Calculated properties

rVV10 gives trigonal TiZrSeTe3 (P3m1, trigonal) a formation energy of -0.74 eV/atom.
DFT-r2SCAN gives BaTeWO6 (P3) a formation energy of -2.21 eV/atom.
r2SCAN+rVV10 gives tetragonal PdPtNi2GeSi (P4mm, tetragonal) a formation energy of -0.55 eV/atom.
r2SCAN+rVV10 gives BeCdSn2SbAs3 (Cm) (remark: doubtful: it includes the strain energy of another functional's geometry) a formation energy of -0.15 eV/atom.
DFT-PBEsol gives tetragonal WPt2Al (P4/mmm, tetragonal) a formation energy of -0.54 eV/atom.
PET-OMat-S (machine-learned potential) gives orthorhombic Sc6NiPd2Zn3 (Cmmm, orthorhombic) a formation energy of -0.58 eV/atom.
DFT (LDA) predicts that orthorhombic CuVO3 (Cmcm, orthorhombic) has a formation energy of -1.90 eV/atom.
DFT-PBEsol gives triclinic MgZn4S4Te (P1, triclinic) a formation energy of -0.82 eV/atom.
PET-MAD-S 1.6+D3(BJ) (machine-learned potential) predicts that orthorhombic MgZn4SeTe4 (Imm2, orthorhombic) has a formation energy of -0.70 eV/atom.
DFT (LDA) predicts that rhombohedral SnHfO3 (R3m, rhombohedral) (initially R3m) has a formation energy of -2.93 eV/atom.
DFT-r2SCAN gives orthorhombic Hf3MoC4 (Cmmm, orthorhombic) a formation energy of -0.84 eV/atom.
LAK predicts that CdHg3S2Te2 (Amm2) (remark: doubtful: it includes the strain energy of another functional's geometry) has a formation energy of -0.18 eV/atom.